According to RPBE//r2SCAN+rVV10, the reaction O-H* + InMe3 → O-InMe2* + CH4 (first ligand exchange) on GaN(0001) with a 3:1 OH:H2O termination of the top-layer Ga atoms (1.05 nm² simulation cell) (remark: not checked against measurements; the polar slab has an unscreened field) has an E_rxn at the most stable site found (separated products vs. separated reactants) of -1.32 eV.

According to HSE06 ΔSCF, a Si atom (bonded to 4 Si at 2.34 to 2.38 Å; 2.7 Å from the defect's centre; 1.8 Å into the Si from the Si/SiO2 interface at the channel's upper face) at interstitial H (charge -1; 0.9 Å into the Si from the Si/SiO2 interface at the channel's upper face) in a stack of HfO2 on Si(001) with an interfacial SiO2 layer (remark: atoms' shifts narrowly missed their lab check; one small model of the interface; the frozen core made Si's shifts 12% too large in test molecules) has a Si 2p core-level shift (CLS) referenced to the same atom in the defect-free cell of -0.82 eV.

At the PBEsol level, anatase TiO2 with 1 Zn for Ti and 2 F for O in 16 formula units (lowest arrangement found, stress-free, space group P-4m2, the ideal anatase cell's axes a ≤ b) (remark: the same calculation in r2SCAN+rVV10 missed its lab check) shows a soft TO mode frequency for E ∥ a of 152 cm-1, a b-axis soft-mode frequency of 152 cm-1, a soft-mode frequency ω_s in the c direction of 323 cm-1, a fractional soft-mode contribution to ε_ion along a of 0.12, a ratio of the soft-mode dielectric strength to the ionic permittivity along b of 0.12 and a soft-mode fraction of the ionic dielectric constant along c of 0.64.

At the RPBE on rescaled r2SCAN geometries level, the bound B–vacancy pair, with the vacancy on the N site, in Ti2CN [I41/amd, #141] (B coordinated to 6 Ti, one C atom shifted from its own site onto the N sublattice) (remark: not checked against measurements) shows a binding energy E_b between the vacancy and the B interstitial (zero-point vibrations omitted, positive if binding is favourable) of 3.02 eV and a vacancy trap binding energy for the boron interstitial (attraction positive, r2SCAN ZPVE included) of 3.04 eV.

According to ωB97M-V/SMD//B3LYP-D4, the aqueous cleavage of the Si-O bond of Si(OH)3-OSO2OH (a cluster model of SiO2 in sulfuric acid) by OH⁻ with N(CH3)4⁺ (with 3 extra water molecules treated explicitly, 1 mol L⁻¹ preassembled etchant, via an associative pathway) (remark: this method missed its lab check) has a relative electronic energy of the pre-reactive complex (separated reactants set to zero) of -219.3 kJ/mol, an electronic energy ΔE of the first TS (formation of the silicon-oxygen bond) with the isolated reactants as zero of -186.0 kJ/mol, an electronic energy of INT (adduct) relative to infinitely separated reactants of -205.2 kJ/mol and a ΔE_elec of the product complex vs. separated reactants of -231.5 kJ/mol.

According to r²SCAN, an O vacancy holding two H (charge +2) in amorphous indium gallium oxide with an atomic In:Ga ratio of 2:1 (remark: not checked against measurements; a learned potential made the glass; with the core hole its sign may differ; some sites include a lasting rearrangement of the glass) has a 1σ dispersion of the initial-state O 1s binding energy shift among 8 sites, averaged per site over O within 4 Å of the defect excluding hydroxyls, relative to the same atoms without the defect of 0.03 eV.

At the LDA on r2SCAN+rVV10 geometries level, an orthorhombic (Pca2_1) HfO2(001) ferroelectric capacitor with Ti-terminated TiB2(0001) electrodes at zero bias (single-domain film of 8 cation layers, sharp interfaces, TiB2 (AlB2 structure) strained to the film lattice, P relative to cubic fluorite) (remark: not checked against measurements) shows an out-of-plane electric field E_z inside the film (negative if antiparallel to P) of -1.7 MV/cm.

According to HSE06, C-site Au in 3C-SiC [F-43m, #216] (net charge +1 e) (remark: rough, as its electronic state depends on the k-points; the force constants are rough) has an Au–Si bond-stretching stiffness for each of the 3 Si atoms closest to Au of 10.4 eV/Å² and a spring constant along the line from gold to the 4th closest silicon atom of 11.7 eV/Å².

At the r²SCAN level, Ge at the Σ5 symmetric tilt grain boundary on the (210) plane with [001] tilt axis in fcc Rh (most stable interstitial site, solute coverage of 1 atom per 0.81 nm²) (remark: this method missed its lab check) shows a segregation energy ΔE_seg from a bulk Rh substitutional site (negative if bound) of -0.27 eV.

According to HSE06 + one-dimensional multiphonon theory, Zr-site Sr in m-ZrO2 (total magnetic moment 0 μB for q = 0 and 1 μB for q = -1, metastable configuration at q = 0) (remark: one charge is never the lowest (negative U); the carrier changes its orbital on the way; the host also self-traps holes; other routes probably dominate; such values missed their lab check badly, and real capture can be far faster) has a direct multiphonon hole capture cross-section at room temperature, charge state -1 of 3.5e-18 cm², a direct multiphonon hole capture cross-section at 150 K, charge state -1 of 1e-19 cm², a direct multiphonon hole capture cross-section at 450 K, charge state -1 of 2.1e-17 cm², a direct multiphonon rate coefficient for hole capture at room temperature into the defect with initial charge q = -1 of 2.2e-11 cm³/s and an activation energy of the hole capture cross section near 300 K for charge state -1 of 0.13 eV.

At the PBEsol on rescaled r2SCAN geometries level, interstitial H paired with W substituting for Mo in Mo [Im-3m, #229] (cell with 108 lattice sites, defect–defect distance 2.88 Å, 2 bridging host atoms, H 4-fold coordinated to Mo) (remark: not checked against measurements) shows a binding energy E_b (positive values indicate an attractive interaction) of -0.013 eV.

At the r2SCAN+rVV10 level, a surface O atom (bonded to 3 Hf, and to Cl of the adsorbate; 2.6 Å below the adsorbate-free surface's top heavy atom) beside intact adsorbed ClF3 on amorphous HfO2 surface with F at an areal density of 6.7 atoms/nm² (surface coverage 0.84 nm⁻²) (remark: one small patch, and a learned potential made the glass; the surface is metastable, as it has a lower form; partly dissociated, with a bond stretched by over 18%; at best metastable, as a reacted form is lower) shows a smallest bonded O–Hf distance of 2.16 angstrom, a largest bonded O–Hf distance of 2.32 angstrom and a distance from surface O to the bonded Cl atom of the adsorbate of 2.05 angstrom.

According to RPBE + harmonic transition-state theory on rescaled r2SCAN geometries and vibrations, an excess hydrogen atom in a-Ru70Ta30 (averaged over cells, tunneling neglected) (remark: the same calculation in r2SCAN missed its lab check on diffusion barriers; for H in metallic glasses such barriers are mostly above the measured ones; a learned potential made the glass; may be off by several orders of magnitude) has a lg(D/(m²·s⁻¹)) at 25 °C of -16.0, a lg(D/(m²·s⁻¹)) at 100 °C of -14.1 and a lg(D/(m²·s⁻¹)) at 400 °C of -10.8.

At the HSE06 level, Al on Si's site next to Zr on Si's site in alpha-quartz SiO2 [P3221] (charge 0, spin 1/2, about C1 symmetry, nucleus: Al with 4 O at 1.69 to 1.80 Å, part of the defect, 1.8 Å from the atom with the most spin) (remark: HSE06, which gave the structure, may spread the hole too far; the isotropic part lacks core polarization) shows a smallest-magnitude principal component of A(²⁷Al) of -26.2 MHz, a ²⁷Al principal hyperfine constant A_ii (middle in magnitude) of -28.4 MHz and a ²⁷Al principal hyperfine constant A_ii (largest in magnitude) of -28.7 MHz.

At the r2SCAN+rVV10 level, Hf0.5Zr0.5O2, polar orthorhombic Pca21 structure, O sublattice 1.56% vacant with no charge compensation ((111) film, -2% biaxial strain, Hf16Zr16O63 SQS cell, homogeneous polarization switching with polar and spacer layers interchanged) (remark: not checked against measurements) shows a polarization switching barrier of 47.7 meV per formula unit, an energy of the switched state referenced to the as-built state, dopants staying on the same sites of 9.6 meV per formula unit, a spontaneous polarization P_s (half the switched charge along c) of 58.0 μC cm⁻² and a spontaneous polarization P_s perpendicular to the film plane of 34.7 μC cm⁻².

According to r²SCAN, a Ga atom (bonded to 4 O; 3.51 Å from the defect) at an O vacancy with one H 3.4 Å away (charge +1; as H on metal; the missing O was bonded to 1 In and 3 Ga; the metals nearest to the vacant site are Ga at 1.8 Å, Ga at 2.0 Å, Ga at 2.2 Å, In at 2.7 Å and Ga at 3.3 Å) in amorphous indium gallium oxide with an atomic In:Ga ratio of 1:2 (remark: not checked against measurements; a learned potential made the glass; without the cell's charged background, about 0.2 eV higher per unit of positive charge; with the core hole its sign may differ) has a Ga 1s XPS binding energy shift (initial-state approximation) referenced to the mean of all Ga sites in the defect-free film of -0.28 eV and a change in the atom's initial-state Ga 1s binding energy on introducing the defect of -0.03 eV.